First-principles data

- AgPAsN [C2]: DFT-PBEsol atomic volume 16.3 Å^3/atom
- As4 Nb1 Ta1 Ti4 Zr2 [Amm2, orthorhombic]: HSEsol calculated band gap 0.00 eV